Calculated properties

[r2SCAN] Ti2Ni4Al3 (space group P-3m1): ΔEf = -0.54 eV atom⁻¹